Simulation summary

Formula & Space group & System & Theory & Result \\
\hline
BaAg$_{2}$Se$_{2}$ & P$\bar{3}$m1, no. 164 & electrons & r²SCAN with spin–orbit coupling & Seebeck coefficient α for a doping density of 1e+18/cm³ at 900 K -408 uV/K; Seebeck coefficient α for a doping density of 1e+19/cm³ at 900 K -220 uV/K; Seebeck coefficient α for a doping density of 1e+20/cm³ at 900 K -83 uV/K \\
Ba3SrS4 & Cmmm & electrons & r²SCAN with spin–orbit coupling & Seebeck coefficient α for a doping density of 1e+18/cm³ at 900 K -647 uV/K; Seebeck coefficient α for a doping density of 1e+19/cm³ at 900 K -449 uV/K; Seebeck coefficient α for a doping density of 1e+20/cm³ at 900 K -255 uV/K; Seebeck coefficient α for a doping density of 1e+21/cm³ at 900 K -95 uV/K \\